Calculations on MgSc2Zr3N6 [C2/m] with DFT-HSE06 yield a calculated band gap E_g of 0.00 eV.